Computed values

According to r2SCAN+rVV10, the Zr-Pd compound ZrPd$_2$ (space group #71) has a formation energy of -0.78 eV/atom.